{"formula": "WOs", "sg": "Pmma", "xc": "DFT (r2SCAN)", "formation energy from the elements [eV atom⁻¹]": 0.1}
{"formula": "Al2MgSbAsSe4", "sg": "P3m1", "xc": "DFT (r2SCAN)", "formation energy from the elements [eV atom⁻¹]": -0.9}
{"formula": "ordered BeHf0.5Zr0.5Te", "sg": "P-3m1", "xc": "r2SCAN+rVV10", "formation energy from the elements [eV atom⁻¹]": 0.2}
{"formula": "Ho2Ni2Pb", "sg": "Cmmm", "xc": "DFT (r2SCAN)", "formation energy from the elements [eV atom⁻¹]": -0.6}